Simulation summary

r²SCAN predicts that the O atom (of those within 4 Å) whose 1s level changes most at an O vacancy (charge +2) in amorphous GaZnO_x (Ga/Zn = 1/5) (remark: such values missed their lab check; a learned potential made the glass; some sites include a lasting rearrangement of the glass) has a site-averaged magnitude of C_Q for ¹⁷O (29 sites) of 3.17 MHz, a minimum absolute nuclear quadrupole coupling constant C_Q of oxygen-17 among 29 sites of 0.85 MHz, a 29-site maximum of the magnitude of C_Q = eQV_zz/h for O-17 of 5.46 MHz, a standard deviation (1σ) of the magnitude of the ¹⁷O quadrupolar coupling constant C_Q over 29 sites of 1.23 MHz, a mean magnitude of the ¹⁷O quadrupolar coupling constant C_Q over the 5 sites coordinated by 1 Ga and 2 Zn of 4.66 MHz and a mean magnitude of the ¹⁷O quadrupolar coupling constant C_Q over the 12 sites coordinated by 1 Ga and 3 Zn of 2.93 MHz.